Crystal & Case & Functional & Remark & Arrhenius E_des for intact molecular desorption at 250 °C [eV] & log10(k_des/s⁻¹) for molecular desorption at 150 °C & log10(k_des/s⁻¹) for molecular desorption at 250 °C \\
\hline
non-crystalline HfO2 with 6.7 surface OH groups per square nanometer & tetraisopropoxohafnium adsorbed on a full inhibitor layer of aniline (bound by aniline + OH* → C6H6N* + H2O; 4.2 per nm²), less one molecule per cell,, 1.19 nm² of surface per supercell & transition-state theory on rev-vdW-DF2//r2SCAN+rVV10 & not checked against measurements; crowded by its periodic images; one patch of a glass that a learned potential made; with estimated vibrations & 0.81 & 10.2 & 12.0 \\